BeGa2Te4 (I-4) (-1% biaxial strain in the (001) plane) was studied in DFT-HSE06, where its strain along the (001) plane normal equals 0.776 %. Cd4ZnSe5 (I-4, #82) ((001) plane strained biaxially by -2.4%) was studied in DFT-HSE06, where its strain along the (001) plane normal equals 3.169 %. BaSr3Zr4O12 (P-42m, #111) ((001) plane strained biaxially by -0.5%) was studied in DFT-r2SCAN, where its strain along the (001) plane normal equals 0.279 %. MnRu4Pb3 (I4/mmm, #139) ((001) plane strained biaxially by +1.6%) was studied in DFT-r2SCAN, where its strain along the (001) plane normal equals -1.302 %. TaMo2B2 (P4/mbm, #127) ((001) plane strained biaxially by +0.8%) was studied in DFT-r2SCAN, where its strain along the (001) plane normal equals -0.467 %. CaScAl6 (P4/mmm, #123) ((001) plane strained biaxially by -3%) was studied in DFT-r2SCAN, where its strain along the (001) plane normal equals 1.226 %. TlAlPo2 (I4/mcm, #140) ((001) plane strained biaxially by +4.5%) was studied in DFT-HSE06, where its strain along the (001) plane normal equals -2.084 %. Within DFT-HSE06, Ba3In2As2P2 (Cm, #8) ((001) plane strained biaxially by +0.75%) (remark: doubtful: the result may have an error that comes from the set-up or the analysis) is found to have a strain along the (001) plane normal of 0.327 %. Ti2Cr (I4/mmm, #139) ((001) plane strained biaxially by +3%) was studied in DFT-r2SCAN, where its strain along the (001) plane normal equals -3.220 %. Within DFT-r2SCAN, Co2NiGa3 (P4/mmm, #123) ((001) plane strained biaxially by -0.5%) is found to have a strain along the (001) plane normal of 0.843 %. Ni2AuZn (I4/mmm, #139) ((001) plane strained biaxially by -1.5%) was studied in DFT-r2SCAN, where its strain along the (001) plane normal equals 2.530 %. Within DFT-PBEsol, UPt2In (I4/mmm) (+2% biaxial strain in the (001) plane) is found to have a strain along the (001) plane normal of -2.381 %. Cr8Co (I4/mmm) (+3% biaxial strain in the (001) plane) was studied in DFT-r2SCAN (remark: doubtful), where its strain along the (001) plane normal equals -1.588 %. Pd9NiAg2 (P4/mmm) (-3% biaxial strain in the (001) plane) was studied in DFT-PBEsol, where its strain along the (001) plane normal equals 4.220 %. PtNi4Al5 (P4/m, #83) ((001) plane strained biaxially by -2%) was studied in DFT-r2SCAN, where its strain along the (001) plane normal equals 3.369 %. MnFe2MgN (P4/mmm) (+1% biaxial strain in the (001) plane) was studied in DFT-PBEsol, where its strain along the (001) plane normal equals -0.553 %. Within DFT-r2SCAN, CuAl2-type Cr2B ((001) plane strained biaxially by -2%) is found to have a strain along the (001) plane normal of 1.594 %. Within DFT-HSE06, AgCuAl2S4 (I-42m) (+0.5% biaxial strain in the (001) plane) is found to have a strain along the (001) plane normal of -0.651 %. Sc4Pt3Zn (P4/mmm, #123) ((001) plane strained biaxially by -1.6%) was studied in DFT-r2SCAN, where its strain along the (001) plane normal equals 1.851 %. ZrMn2Zn3 (P4/mmm, #123) ((001) plane strained biaxially by -2%) was studied in DFT-r2SCAN, where its strain along the (001) plane normal equals 2.933 %. Ga2AlAs3 (I-4m2, #119) ((001) plane strained biaxially by -2.4%) was studied in DFT-r2SCAN, where its strain along the (001) plane normal equals 2.130 %. Within DFT-PBEsol, Fe4CoPd2Ni (I4/mmm, #139) ((001) plane strained biaxially by +2.4%) is found to have a strain along the (001) plane normal of -2.830 %. D023 MnPd3 (I4/mmm) (-4.5% biaxial strain in the (001) plane) was studied in DFT-r2SCAN, where its strain along the (001) plane normal equals 6.093 %. Within DFT-PBEsol, MnAl3 (P42/mnm) (+1.6% biaxial strain in the (001) plane) is found to have a strain along the (001) plane normal of -2.087 %.